Simulation summary

With BEEF-vdW, we obtain for SrAg2Al5 (space group Immm) a density of states within about 0.4 eV of the Fermi level of 0.301 states/eV per atom.

With r2SCAN+D3(BJ)+SOC, we obtain for a neutral tantalum-on-hafnium antisite defect (site 2 of 2) in Hf<sub>3</sub>Ta<sub>2</sub>NbC<sub>6</sub> (space group P-3m1, no. 164) (36-atom cell) a density of states within about 0.4 eV of the Fermi level of 0.268 states/eV per atom.